r²SCAN run on antiperovskite MgCo3C [Pm-3m], element: C finished: mean screening shift of C 1s = -1.24 eV